Simulation summary

crystal & space group & case & method & remark & result \\
\hline
HfGeS & P4/nmm & - & r2SCAN, for the best-conducting or the mean polarisation & above a zero of ε1 at 1.19 eV that is too damped to count & energy of the first plasmon for the polarisation of highest conductivity or averaged over polarisations 20.02 eV \\
AgBa$_{6}$O$_{2}$ & C2/c & - & hybrid DFT (HSE06) & - & cell volume per atom 47.2 Å³/atom \\
Cu3TaTe2Se2 & Cmm2 & - & a calculation of effective masses (r2SCAN on HSE06's structure, without spin-orbit coupling) & - & energy separation between the VBM and the opposite-spin valence band edge 0.00 eV \\
GeSiTe$_{3}$ & P$\bar{3}$1m & (0001) face & r2SCAN+rVV10 & - & E$_{vac}$ − E$_{F}$ 5.10 eV \\